crystal & symmetry & case & theory & remark & result \\
\hline
m-HfO2 & - & N_{O}–Ti_{Hf} & hybrid DFT (HSE06) & the host may rearrange around N_O–Ti_Hf(+5); N_O(+5) may not be converged & binding energy (positive if they attract) (N_O(+5) + Ti_Hf(0) → N_O–Ti_Hf(+5)) 1.03 eV \\
ordered Hf0.5Zr0.5O2 & Pc & V_{O}–V_{Zr}, ordered alloy & hybrid DFT (HSE06) & v_Zr can rearrange into a lower defect & binding energy (positive if they attract) (v_O(+2) + v_Zr(-4) → v_O–v_Zr(-2)) 3.00 eV; binding energy (positive if they attract) (v_O(+1) + v_Zr(-4) → v_O–v_Zr(-3)) 1.71 eV; binding energy (positive if they attract) (v_O(0) + v_Zr(-4) → v_O–v_Zr(-4)) 0.19 eV \\
wurtzite ZnO & P6_3mc & Cu_{Zn}–Si_{Zn} & hybrid DFT (HSE06) & - & binding energy (positive if they attract) (Fermi level at the valence band's top) 0.03 eV; binding energy (positive if they attract) (Fermi level at mid-gap) 0.22 eV; binding energy (positive if they attract) (Fermi level at the conduction band's bottom) 0.97 eV; binding energy (positive if they attract) (between neutral defects) 0.97 eV \\
4H-SiC & - & B_{C}–Ga_{Si} & hybrid DFT (HSE06) & - & binding energy (positive if they attract) (Fermi level at the valence band's top) 1.14 eV; binding energy (positive if they attract) (Fermi level at mid-gap) -0.54 eV; binding energy (positive if they attract) (Fermi level at the conduction band's bottom) -0.84 eV; binding energy (positive if they attract) (between neutral defects) 1.23 eV \\
θ-Al2O3 & C2/m & N_{O}–V_{Al} & PBE0 & N_O–v_Al can rearrange into a lower defect; the host may rearrange around v_Al(+1) & binding energy (positive if they attract) (N_O(+2) + v_Al(+1) → N_O–v_Al(+3)) 6.37 eV \\
monoclinic ZrO2 & P21/c & Sc on Zr's site next to Si on Zr's site & PBE0 & some electrons of Sc_Zr–Si_Zr(-3) may be the host's own; some electrons of Si_Zr(-2) may be the host's own & binding energy (positive if they attract) (Sc_Zr(-1) + Si_Zr(-2) → Sc_Zr–Si_Zr(-3)) -0.13 eV \\
low quartz (SiO2) & - & C_{Si}–Li_{i} & hybrid DFT (HSE06) & C_Si–Li_i can rearrange into a lower defect; the host may rearrange around Li_i(-1) & binding energy (positive if they attract) (C_Si(0) + Li_i(-1) → C_Si–Li_i(-1)) 2.10 eV \\
cubic AlAs & - & Te_{As}–V_{Al} & hybrid DFT (HSE06) & v_Al can rearrange into a lower defect & binding energy (positive if they attract) (Fermi level at mid-gap) 1.47 eV; binding energy (positive if they attract) (Fermi level at the conduction band's bottom) 1.78 eV; binding energy (positive if they attract) (between neutral defects) 2.51 eV \\
hexagonal GaN & - & In_{Ga}–Ga_{i} & hybrid DFT (HSE06) & the host may rearrange around In_Ga–Ga_i(-1) & binding energy (positive if they attract) (In_Ga(0) + Ga_i(+1) + 2 e⁻ → In_Ga–Ga_i(-1)) 0.20 eV \\
zincblende GaAs & - & N_{As}–H_{i} & DFT (r2SCAN) & the host may rearrange around N_As–H_i(-1) & binding energy (positive if they attract) (N_As(0) + H_i(-1) → N_As–H_i(-1)) 1.02 eV \\
ZB InP & - & V_{In}–V_{P} & hybrid DFT (HSE06) & v_In(0) can rearrange into a lower defect; the host may rearrange around v_In(0); v_In can rearrange into a lower defect & binding energy (positive if they attract) (v_In(0) + v_P(+1) → v_In–v_P(+1)) 2.05 eV \\
β-Ga2O3 & C2/m & S on O's site next to interstitial Ga & hybrid DFT (HSE06) & S_O–Ga_i(+5) may not be converged & binding energy (positive if they attract) (S_O(+2) + Ga_i(+3) → S_O–Ga_i(+5)) -0.93 eV \\
sinoite (Si2N2O) & - & O_{N}–V_{Si} & hybrid DFT (HSE06) & O_N–v_Si(-3) may not be converged; O_N–v_Si can rearrange into a lower defect; v_Si(-4) may not be converged; v_Si can rearrange into a lower defect & binding energy (positive if they attract) (O_N(+1) + v_Si(-4) → O_N–v_Si(-3)) 5.53 eV \\
2H-MoS2 & P63/mmc & F on S's site next to Ta on Mo's site & hybrid DFT (HSE06) & - & binding energy (positive if they attract) (F_S(+1) + Ta_Mo(-1) → F_S–Ta_Mo(0)) 0.83 eV; binding energy (positive if they attract) (F_S(0) + Ta_Mo(-1) → F_S–Ta_Mo(-1)) 0.36 eV \\
β-Si3N4 & - & B_{Si}–Hf_{Si} & PBE0 & some electrons of B_Si–Hf_Si(-3) may be the host's own; some electrons of Hf_Si(-2) may be the host's own & binding energy (positive if they attract) (B_Si(-1) + Hf_Si(-2) → B_Si–Hf_Si(-3)) -0.45 eV \\
B1 MgO & - & Ga_{Mg}–Na_{Mg} & PBE0 & - & binding energy (positive if they attract) (Ga_Mg(+1) + Na_Mg(-1) → Ga_Mg–Na_Mg(0)) 0.45 eV; binding energy (positive if they attract) (Ga_Mg(-1) + Na_Mg(-1) → Ga_Mg–Na_Mg(-2)) -0.29 eV \\